Simulation summary

1. gas-phase dissociative ionization e⁻ + Si(NMe2) → Si + NMe2⁺ (rearranged) + 2 e⁻: CCSD(T)//ωB97X-D3(BJ) (remark: not checked against measurements) 0 K thermochemical threshold energy 9.68 eV
2. β-Si3N4(0001) with 6.0 × 10¹⁴ F/cm² and 6.0 × 10¹⁴ NH/cm², after taking up 4.0 × 10¹⁴ HF/cm², removal of one surface atom as NH3(g), periodic surface cell, 1.50 nm² in area: RPBE//r2SCAN+rVV10 (remark: not checked against measurements; a rebuilt layer, which a real surface needn't reach; an upper bound) removal energy at the easiest site found, with any ligands taken from the surface 0.65 eV
3. inward transport of atomic nitrogen at the ScSi (010) facet terminated by scandium, axes c < a < b, the most weakly bound atom of an adsorbed layer of 10.3 N atoms/nm² (6 per cell), with the others left on the surface, from its most stable site up to 2.15 Å deep to that 2.15 to 4.3 Å deep: BEEF-vdW on rescaled rev-vdW-DF2 geometries (remark: not checked against measurements) effective barrier for the overall process, ZPE not included 1.28 eV
4. the reaction CH2CHNH2* → CHCHNH2* + H* on Al-terminated NiAl(100): RPBE//rev-vdW-DF2 (remark: not checked against measurements) ΔE of reaction with adsorbates at infinite separation -0.13 eV
5. H2O* → OH* + H* on EtCp-precovered Mo(110) (2.3 EtCp/nm²), slab area 1.75 × 10⁻¹⁴ cm² per cell: harmonic transition-state theory on RPBE//rev-vdW-DF2 (remark: any barrier to entering the layer is left out) log10(reaction probability per collision from the gas) at 300 °C, site blocking by the layer ignored -8.4
6. interstitial Cl in amorphous In-Ga oxide (In:Ga = 1:1), at a site where it rests at charge -1 as a chloride ion, with Cl bonded to In at 2.43 Å, In at 2.95 Å, Fermi level at the conduction band minimum, against ½Cl2: HSE06 (relaxed in HSE06) (remark: a learned potential made the glass; not checked against measurements; one site in one model) E^f (q = -1) -0.67 eV
7. antipolar Pbca phase of ZrO2 with Ga substituted on 6.25% of the cation sites and 1.56% of the O sites vacant for charge compensation, lattice-matched to the polar phase's (001) plane under +1% biaxial strain, own minimum-energy orientation, cation disorder from a single Zr30Ga2O63 SQS: PBEsol (remark: not checked against measurements) shortest cell edge in the pseudocubic setting 4.975 Å, second-longest pseudocubic lattice parameter 5.091 Å, longest edge of the pseudocubic cell 5.300 Å
8. a-WO3, one N2 molecule, saddle-point configuration at one amorphous cell's bottleneck, nearest atom 3.34 Å from the bottleneck center in the gas-free matrix, minimum penetrant–matrix distance N–O 3.12 Å: r2SCAN+rVV10 (remark: a learned potential made the glass; its cells are open ones, with large voids; the gas only turns or shifts at the saddle; the barrier is only a lower bound for its path; a lower path may be missing) ω_harm of the guest (highest mode, fixed host) 2500 cm⁻¹, 2nd highest guest harmonic frequency in the frozen-host approximation 70 cm⁻¹, 3rd highest harmonic vibrational wavenumber of the guest in the rigid glass 60 cm⁻¹, harmonic wavenumber ν̃ of the 4th highest guest mode in a rigid glass matrix 40 cm⁻¹